Hg on Si's site in zinc-blende SiGe (F-43m) (an ordered alloy, charge +1, spin 3/2, about Td symmetry, nucleus: Si with 4 Ge at 2.40 Å, 7.87 Å from the atom with the most spin, mean of 12 alike) was studied in HSE06 hybrid DFT (remark: the ground state is unsure; probably depends on the cell's size; sensitive to the k-mesh), where its N↑ − N↓ in the atom's Voronoi cell equals 0.017 electrons, its integrated s spin density inside the atomic PAW sphere equals 0.001 electrons, its l = 1 component of the spin population in the atom's PAW sphere equals 0.007 electrons and its d contribution to the site's PAW-sphere spin magnetisation equals 0.001 electrons.

Within GGA-PBEsol, migration of the F interstitial in rhombohedral LaAlO3 (R-3c) (path: the lowest for long-range travel within one plane, charge +1) (remark: rough, as the host's stress is far from linear; depends on the cell's size; a rival form or path lies close; not checked against measurements) is found to have a lowest eigenvalue of the saddle-point elastic dipole tensor relative to the orientation-averaged ground state (positive for lattice expansion) of -7.7 eV, a middle principal value of the elastic dipole difference between the transition state and the orientational average of the ground state, positive for expansion of 5.0 eV and a highest principal value of the activation elastic dipole tensor (saddle point minus orientation-averaged ground state, positive for expansion) of 6.6 eV.

silver diffusion along the coincidence-site-lattice interface between rhodium (111) and titanium-terminated TiN(111) (domain-matched at 16:13 surface unit cells, 13.9° twist, TiN carrying strains of -0.4% and -0.4%) was studied in GGA-PBEsol (remark: the same calculation in r2SCAN missed its lab check; an idealized interface; metastable, as the host can rebuild around the defect), where its excess energy of the Ag_Rh–V_Rh defect complex over the most favorable Ag state there equals 1.38 eV.

Within optB88-vdW//rev-vdW-DF2, the Langmuir–Hinshelwood step MoBr4* + Al* → MoBr3* + AlBr* on the (110) surface of Mo precovered with 14.3 Al per nm² (cell cross-section 1.12 nm^2) (remark: the same calculation in rev-vdW-DF2 missed its lab check on clean surfaces' barriers; it may split as it lands) is found to have a barrier height from the separately adsorbed reactants of 0.33 eV.

wurtzite CdS (P6₃mc) with an Ga-for-Cd substitution of 6.25%, 1.2×10²¹ per cm³ (non-SOC calculation, ordered array of charge-neutral dopants, undoped r2SCAN+rVV10 cell parameters) was studied in r2SCAN meta-GGA (remark: the same calculation in HSE06 missed its lab check; the mass is rough, as the band is strongly mixed), where its electron optical mass equals 0.503 m₀ and its intraband plasma frequency equals 1.85 eV.

Within r2SCAN on HSE06 geometries, the Ge–Se complex (Ge_Si–Se_Si) in Si-I (charge +1, spin 1/2, about C3v symmetry, nucleus: Si with 4 Si at 2.36 Å, 8.13 Å from the atom with the most spin, mean of 6 alike) (remark: probably depends on the cell's size) is found to have a N↑ − N↓ in the atom's Voronoi cell of 0.005 electrons.

Within HSE06 hybrid DFT, the S–vacancy complex (S_C–Vac_C) in 4H-SiC (4H polytype, charge +1, spin 1/2, on the hexagonal site of C and the quasi-cubic site of C, about Cs symmetry, nucleus: S with 4 Si at 2.15 to 2.44 Å, part of the defect, 3.48 Å from the atom with the most spin) (remark: the isotropic part lacks core polarization) is found to have a sulfur-33 hyperfine interaction principal value closest to zero of -7.30 MHz, a ³³S A-tensor eigenvalue with the middle absolute value of -7.40 MHz and a largest-magnitude principal value of the ³³S hyperfine tensor of -8.40 MHz.

The Cd–Ga complex (Cd_Ga–Ga_i) in wurtzite GaN (P63mc) (charge +2, atom: Cd with 5 N at 2.05 to 2.43 Å and 5 Ga at 2.40 to 2.62 Å, part of the defect) was studied in r2SCAN ΔSCF (remark: such values missed their lab check, which had only other elements), where its Cd 3d core-level shift with respect to Cd_Ga in the -1 charge state equals 2.82 eV, its initial-state term of ΔEB(Cd 3d) (reference: Cd on the Ga site, defect charge -1) equals 2.99 eV and its final-state relaxation contribution to the Cd 3d BE shift (reference: Cd on the Ga sublattice at charge -1) equals -0.17 eV.

Within HSE06 on r2SCAN geometries, an O atom (bonded to 2 In and 2 Zn; 3.31 Å from the defect) at interstitial H (charge -1; as a hydroxyl; nearest metals In at 2.5 Å, Zn at 2.5 Å, Zn at 2.6 Å, Zn at 2.6 Å and Zn at 2.7 Å) in amorphous InZnO_x (In/Zn = 1/3) (remark: such values missed their lab check; a learned potential made the glass; it may ionize in a larger cell; metals trap two of the electrons, and in HSE06 such forms are almost never as stable as charge +1; includes a lasting rearrangement of the glass) is found to have a ¹⁷O QCC (C_Q) of 2.85 MHz.

Within LAK ΔSCF on r2SCAN geometries, a Ti atom (bonded to 4 N at 2.05 to 2.13 Å and 2 O at 2.14 to 2.21 Å; bonded to the added N; in the electrode's outer plane that the polarization points towards) at N on O's site (1.5 Å outside the electrode's outer plane that the polarization points towards) in a stack of orthorhombic Hf0.5Zr0.5O2 between TiN(111) electrodes with 5.6 more O per nm² (remark: atoms' shifts narrowly missed their lab check; one small model of the interface; the oxide has a head-to-head domain wall) is found to have a Fermi-level-referenced Ti 2p3/2 binding energy (calibrated with one measured line) of 454.71 eV and a Ti 2p BE shift vs. the mean BE inside the defect-free electrode of -0.31 eV.

Within optB88-vdW on rev-vdW-DF2 geometries, an ordered monolayer of the amine C12H27N (R-NH2 → RNH2*, R = dodecyl) on clean (1-102) facet of α-phase Al2O3 (surface density 4.11 molecules per nm², 1 in each cell) (remark: not checked against measurements) is found to have an energy of reaction per attached molecule starting from the unfunctionalised substrate and the gas (negative if downhill) of -3.17 eV.

an O vacancy with added S near the interface of HfO2/SiO2 on Si0.75Ge0.25(001) strained to Si (in amorphous SiO2, 0.1 Å from interface 1, where SiO2 meets the top (001) surface of Si0.75Ge0.25) was studied in HSE06 hybrid DFT (remark: one site in one model; not checked against measurements), where its binding energy of S relative to a free S atom (positive if bound), charge state 0 before and after binding equals 3.65 eV, its E_bind(S) (relative to the isolated atom, εF at the VBM of Si0.75Ge0.25, positive if exothermic) equals 3.65 eV, its binding energy with respect to free atomic sulfur for a mid-gap Fermi level in Si0.75Ge0.25 (positive means favourable) equals 3.65 eV and its binding energy relative to an isolated S atom with the Fermi level at the conduction band minimum of Si0.75Ge0.25 (positive = bound) equals 3.65 eV.

Within r2SCAN with HSE06 band edges, Mo on Mg's site in MgZn3Se4 (P-43m) (an ordered alloy) (remark: less sure for a partly filled d or f shell; the host's gap may be too narrow) is found to have a double donor level (+2/+1) above Ev of 1.19 eV, a double donor level (+2/+1) below Ec of 1.45 eV, a donor level (+1/0) above Ev of 1.78 eV and a donor level (+1/0) below Ec of 0.86 eV.

a single Ti adatom on a clean WC(0001) slab terminated by W was studied in transition-state theory on rev-vdW-DF2 with r2SCAN+rVV10's prefactor (remark: the same calculation in r2SCAN+rVV10 missed its lab check on barriers; only a scale, as the barrier is under 3 kT), where its hopping rate per path in the easiest direction at 250 °C equals 1.5e+11 s⁻¹ and its hopping rate per path in the easiest direction at 400 °C equals 2.8e+11 s⁻¹.

Ru(CH2CHCHCH2)(CO)3 adsorbed on the Ru(0001) surface precovered with 10.1 × 10^14 O atoms/cm² (cell cross-section 1.59 nm^2) was studied in rev-vdW-DF2 (remark: a ligand is bound by another atom than usual), where its shortest ruthenium-ruthenium bond from adsorbate to surface equals 2.65 Å, its minimum adsorbate–surface C–Ru distance equals 2.06 Å, its maximum Ru–C bond distance in the adsorbate equals 2.21 Å, its d_max(C-C) within the adsorbate equals 1.45 Å, its maximum C–O bond distance in the adsorbate equals 1.24 Å and its Ru–O bond length in the adsorbate equals 2.23 Å.

the gas-phase reaction Al(CH3)3 + Si(OH)2(OSiH3)2 → Al(OSi(OH)(OSiH3)2)(CH3)2 + CH4 (second reactant: a molecular model of a geminal silanol; surface modeled: silica) was studied in ωB97X-D3(BJ) (remark: the new group bends back onto the metal, which a surface may not allow), where its Mayer bond order between the newly bonded Al and O atoms in the first product equals 0.83.

The band of the bend of OH bonded to Ga and In (one mode per cell) at the reacting site after the step O-H* + O-HfCl3* → (O)2HfCl2* + HCl (earlier: HfCl4 binds at O-H and loses Cl as HCl) on amorphous InGaZnO4 with a surface OH density of 6.9 nm⁻² (supercell cross-section 1.2 nm²) was studied in GGA-PBEsol (remark: such values missed their lab check in r2SCAN+rVV10; one small patch, and a learned potential made the glass; the product may have lower forms), where its wave number (harmonic) equals 796 cm-1.

Mg on Zr's site next to Ta on Zr's site in monoclinic ZrO2 (P21/c) (charge -2, spin 1/2, about C1 symmetry, nucleus: Zr with 7 O at 1.98 to 2.37 Å, 3.87 Å from the atom with the most spin) was studied in HSE06 hybrid DFT (remark: hardly checked against measurements for such a metal; the isotropic part is numerically unsure by about 3 MHz; the isotropic part lacks core polarization), where its ⁹¹Zr isotropic hyperfine coupling constant equals 4.98 MHz.

Within r2SCAN+rVV10, the band of the antisymmetric C-H stretch of CH3 bonded to N (the higher in wavenumber of 2 such; 2 modes per cell) at the reacting site before the step O-H* + (O)2Hf(C5H5)(NMe2)* → (O)3Hf(C5H5)* + HNMe2 (earlier: HfCp(NMe2)3 binds at O-H and loses NMe2 as HNMe2, then the grafted group loses NMe2 as HNMe2 to another O-H) on amorphous SiO2 with a surface OH density of 4.1 nm⁻² (supercell cross-section 1.5 nm²) (remark: not checked against measurements; one small patch, and a learned potential made the glass) is found to have an IIR per cell (E ⊥ surface) of 1.0 km/mol.

The Sc–vacancy complex (Sc_Mg–Vac_Mg) in magnesium oxide MgO (Fm-3m) (charge +1, spin 1, about C2v symmetry, nucleus: Sc with 6 O at 2.04 to 2.18 Å, part of the defect, 4.6 Å from the atom with the most spin) was studied in DD-PBE0 on HSE06 geometries (remark: transition-metal guests' couplings missed their lab check; HSE06, which gave the structure, may spread the hole too far), where its Fermi contact hyperfine coupling of ⁴⁵Sc equals -0.09 MHz and its anisotropic hyperfine constant b of ⁴⁵Sc (A∥ = a + 2b) equals 0.14 MHz.

Within optB86b-vdW on r2SCAN geometries, Rh replacing Ir (Rh_Ir) in intermetallic IrAl (Pm-3m) (remark: not checked against measurements) is found to have a heat of solution of rhodium (references: bulk Rh and bulk Ir) of -0.31 eV.

An O atom (bonded to 3 Ga; 3.15 Å from the defect) at an O vacancy holding one H (charge +1; as H on metal; the missing O was bonded to 3 Ga; nearest metals Ga at 1.9 Å, Ga at 2.2 Å, Ga at 2.6 Å, Ga at 2.7 Å and Ga at 2.9 Å) in Ga2O3 in the amorphous phase was studied in r2SCAN meta-GGA (remark: not checked against measurements; a learned potential made the glass; without the cell's charged background, about 0.2 eV higher per unit of positive charge; with the core hole its sign may differ), where its initial-state chemical shift of the O 1s binding energy from its mean in the defect-free film equals -0.21 eV and its initial-state O 1s core-level binding energy shift relative to the same atom in the defect-free structure equals -0.05 eV.

Within r2SCAN+rVV10//rev-vdW-DF2, the reaction Al(N(CH3)2)3* → Al(N(CH3)2)2* + N(CH3)2* on Al-terminated RuAl(100) precovered with 1.9 dmbd per nm² (1.61 nm² cell, dmbd: 2,3-dimethylbutadiene) (remark: the same calculation in rev-vdW-DF2 missed its lab check on clean surfaces' barriers; the layer rearranges into a higher form than its reference, and a lower one may exist; it binds differently on the clean surface) is found to have a ΔΔE_TS (covered − clean, each vs. gas phase) of 2.93 eV.

Within DFT-LDA, layered hexagonal (held flat) Al0.75Sc0.25N with O on 6.25% of the anion sites and compensating vacancies on 2.08% of the cation sites (clamped to the wurtzite phase's (0001) plane at +1% biaxial strain, one quasi-random Al35Sc12N45O3 cell) (remark: the same calculation in HSE06 missed its lab check) is found to have a calculated bandgap energy (counting any defect levels) of 1.79 eV.

The etch step (*Ge)GeF3 → *GeF + GeF2(g) (GeF2 leaving) on (111)-oriented germanium in which every top surface atom carries one H atom (supercell cross-section 1.25 nm²) was studied in HSE06-D3(BJ)//r2SCAN+rVV10 (remark: r2SCAN+rVV10 missed its lab check on barriers), where its activation barrier equals 1.25 eV and its overall energy barrier (largest increase from any state to a subsequent one, including desorption) equals 1.28 eV.

Within collision-limit rate theory on PW6B95-D3(BJ)//ωB97X-D3(BJ), the protolytic elimination of HCl from ScH2Cl + H2 to form ScH3 in the gas phase (remark: the same calculation in ωB97M-V missed its lab check on rates; no saddle was found, and the real rate may be far lower) is found to have a log10 of an upper bound on the high-pressure-limit rate coefficient in cm³ molecule⁻¹ s⁻¹ at 100 °C of -40.1, a log10 of an upper bound on the high-pressure-limit rate coefficient in cm³ molecule⁻¹ s⁻¹ at 200 °C of -33.5, a log10 of an upper bound on the high-pressure-limit rate coefficient in cm³ molecule⁻¹ s⁻¹ at 300 °C of -29.2 and a log10 of an upper bound on the high-pressure-limit rate coefficient in cm³ molecule⁻¹ s⁻¹ at 400 °C of -26.1.

an adlayer of NH on Al-terminated Ni2Al3(10-11) (1.21 nm² cell) was studied in rev-vdW-DF2 (remark: the surface itself rearranges; lies above a mixture of thinner and denser layers in rev-vdW-DF2), where its electron work function at a surface coverage of 11.6 nm⁻² equals 2.53 eV and its average QTAIM (Bader) charge per adsorbate at 11.6 nm⁻² equals -1.59 e.

Within rev-vdW-DF2, a 2-atom Re cluster on monolayer MoSe2 (lowest form found, unreacted with the surface) (remark: the same calculation in r2SCAN+rVV10 missed its lab check; rests on an intact structure that is metastable against reacting with the surface) is found to have an island binding energy per atom with respect to well-separated adatoms (> 0 if bound) of 1.74 eV, a detachment energy of one atom to an isolated adatom of 3.49 eV, an E/atom above the bulk metal of 4.95 eV and an energy released per atom on forming the adsorbed cluster from free gas-phase atoms (positive if exothermic) of 3.13 eV.

initially bare Ag(111), after adsorbing 13.9 H per nm² (0.86 nm² cell) was studied in rev-vdW-DF2//r2SCAN+rVV10 (remark: r2SCAN+rVV10 missed its lab check on level shifts), where its vacuum level relative to the Fermi level equals 5.06 eV and its work function change upon surface modification equals 0.33 eV.

Within HSE06 hybrid DFT, near-interfacial nitrogen vacancy in the SiO2/GaN(1-100) system (0.5 Å into GaN from interface no. 1, site having 3 Ga and 1 Si atoms as bonding partners) (remark: one site in one model; includes a wider rearrangement of the stack; the carrier is trapped on other atoms nearby; this method missed its lab check) is found to have a defect level (0/-1) above EV of a-SiO2 of 3.88 eV and a depth of the (0/-1) defect level below the conduction band edge of amorphous SiO2 of 3.60 eV.

a Si dangling bond backed by three C near the nitrided SiO2/4H-SiC interface on the polar faces (0.7 Å into the 4H-SiC from interface 1, the Si face, (0001), of 4H-SiC against nitrided SiO2, total charge -1, reaction: Si-H → bare Si + H in a nearby bond) was studied in HISS (remark: one path at one site in one model; the same calculation in HSE06 missed its lab check), where its ETS − EFS equals 0.04 eV.

An O atom (bonded to 2 Ga; to 3 Ga without the defect; 1.63 Å from the defect) at an O vacancy (charge +2; the missing O was bonded to 3 Ga; nearest metals Ga at 1.8 Å, Ga at 2.0 Å, Ga at 2.3 Å, Ga at 2.5 Å and Ga at 3.2 Å) in amorphous InGaO_x (In/Ga = 1/5) was studied in HSE06 on r2SCAN geometries (remark: such values missed their lab check; a learned potential made the glass; includes a lasting rearrangement of the glass), where its ¹⁷O QCC (C_Q) equals -5.43 MHz.